DFT results

Calculations on the reaction Zr* + F* + HBr(g) → ZrBr* + HF(g) at a top Zr atom (originally bonded to 6 F) on amorphous-state ZrF4 (in-plane supercell area: 1.39 nm2) with ωB97M-V//r2SCAN+rVV10 (remark: not checked against measurements; one site of one small amorphous model) yield a reaction energy of the ligand's uptake of 0.28 eV.